Simulation summary

MoSe₄Ta (space group Pmma)
functional: vdW-DF2
calculated bandgap: 0.00 eV

Al₃Ir(100) slab (space group Pnma), 10.6 Å film
functional: DFT-PBEsol
E_surf: 2.14 J/m²

Ca₂CoN₂Ni (space group Pmmm), Ir_Co, 1 in 4
functional: DFT-r2SCAN
DOS spin polarization near EF: -30.02 %
highest spin magnetic moment among all atomic sites: 1.649 Bohr magnetons

AgAuMgY (space group I4/mmm)
functional: DFT-HSE06
calculated bandgap: 0.00 eV

AgCu₃Te₄Ti (space group I222)
functional: SCAN
remark: doubtful: it includes the strain energy of another functional's geometry
enthalpy of formation: -0.31 eV/atom

AlMn₂Mo (space group Fm3̄m)
functional: DFT (LDA)
remark: doubtful
mean density of states in a window of roughly ±0.2 eV centred on EF: 0.851 states/eV per atom
⟨vF⟩: 2.296 10⁵ m/s
DOS spin polarization near EF: 10.06 %
highest spin magnetic moment among all atomic sites: 3.044 Bohr magnetons

Bi₄Br₃IPb₈ (space group R3̄m)
functional: DFT-HSE06
remark: doubtful: it includes the strain energy of another functional's geometry
enthalpy of formation: -0.33 eV/atom

Ge₂Si₃Sn (space group Cm)
functional: DFT-PBEsol
calculated ε(lowest unoccupied) − ε(highest occupied): 0.000 eV

Ca₅Cu₂In (space group Fmmm), Ga_In, 1 in 4
functional: DFT-PBEsol
mean density of states in a window of roughly ±0.4 eV centred on EF: 0.687 states/eV per atom

PtTa(110) slab (space group P4/mmm), 17.8 Å film
functional: WC
remark: doubtful: it includes the strain energy of another functional's geometry
E_surf: 2.84 J/m²

Al₄CoRu₃(100) slab (space group I4/mmm), 6.2 Å film
functional: r²SCAN+rVV10
mean density of states in a window of roughly ±0.2 eV centred on EF: 0.509 states/eV per atom
DOS spin polarization near EF: -13.85 %
highest spin magnetic moment among all atomic sites: 1.709 Bohr magnetons

BrH₂Lu, freestanding sheet
functional: DFT-HSE06
calculated widest DOS gap near the Fermi level EF: 2.459 eV
calculated ε(lowest unoccupied) − ε(highest occupied): 2.459 eV

Ag₂SnTe₃ (space group Cc), Sb_Te (site 3 of 3), 16.7% Sb
functional: DFT-HSE06
calculated widest DOS gap near the Fermi level EF: 0.241 eV
calculated ε(lowest unoccupied) − ε(highest occupied): 0.000 eV
expt.: undoped Ag2SnTe3 (phase not stated): band gap = 0.08 eV (thermal gap, transport)

CaScSe₂, (100) slab, about 8 Å thick ({110} on the underlying cubic axes)
functional: DFT (LDA)
mean density of states in a window of roughly ±0.2 eV centred on EF: 0.448 states/eV per atom

Cu₂H₂NaO₁₀Se₂ (space group C2/m), V_O[0] (site 2 of 4), 34-atom cell, from the pure elements
functional: DFT-PBEsol
energy of formation: 0.01 eV

PRuTi(101̄0) slab (space group P6̄2m), 16.1 Å film
functional: DFT-HSE06
remark: doubtful: it includes the strain energy of another functional's geometry
E_surf: 2.70 J/m²